With r2SCAN meta-GGA, we obtain for a F_O center in wurtzite zinc(II) oxide [P6_3mc] (charge +1, atom: Zn with 3 O at 1.92 to 1.93 Å and 1 F at 2.17 Å, 2.2 Å from the defect) a net Bader charge on Zn in the ground state of 1.28 e and a shift in the QTAIM atomic charge of Zn from its value in the defect-free crystal of 0.01 e.